[LDA] monoclinic AsGa₄Sb₃ (space group Cm, monoclinic), at a pressure of 0.5 GPa: volume per atom = 26.5 A^3/atom
[SevenNet-l3i5 (machine-learned potential)] orthorhombic Pd₃Ti₂ (space group Cmcm, orthorhombic), sheared by +2.4% between the [010] and [001] axes: elastic strain energy = -0.043 meV/atom, shear stress τ = -0.043 GPa